DFT results

r2SCAN meta-GGA gives MgGa5 (C2/m) (remark: doubtful: it includes the strain energy of another functional's geometry) an E_f of 0.01 eV/atom.